Computed values

At the DD-PBE0 on HSE06 geometries level, Mg on Al's site next to Zr on Al's site in wurtzite AlN in P63mc (charge -1, spin 1/2, about Cs symmetry, nucleus: Al with 4 N at 1.87 to 1.88 Å, 2.96 Å from the atom with the most spin, mean of 2 alike) shows an aluminum-27 nuclear quadrupole coupling eQV_zz/h of 2.88 MHz and a net spin within the atom's Voronoi cell of 0.018 electrons.